CuZnFe4O8 in Cm, No. 8
functional: r2SCAN+U
largest atomic moment: 4.00 μB
magnetisation: 0.00 T
lead of parallel spins over the best other order: -2 meV per magnetic atom
observed: Cu0.5Zn0.5Fe2O4 (alloy, Fd-3m): saturation moment per atom 0.671 μB